Simulation summary

According to rev-vdW-DF2, the elementary step MoOCl4* → MoOCl3* + Cl* on O-covered Mo(110) with 6.2 preadsorbed O atoms per nm² (1.12 nm² of surface per periodic cell) (remark: this method missed its lab check on clean surfaces' barriers; an adsorbed state may be short-lived; it may split as it lands; no saddle, as the path falls straight to the products) has an energy of the highest point on the proposed path relative to the adsorbed reactant of 0.13 eV. At the r2SCAN+rVV10//rev-vdW-DF2 level, the reaction Ru(cyclo[CH2CHCHCHCHCH])(PhEt)* → Ru(PhEt)* + cyclo[CH2CHCHCHCHCH]* on Ru(10-15) (PhEt: ethylbenzene) (remark: the same calculation in rev-vdW-DF2 missed its lab check; the barrier may be far too high, as the path may not begin at the reactant's lowest pose; no saddle, as the path falls straight to the products) shows an energy of the highest point on the proposed path relative to the adsorbed reactant of 0.62 eV.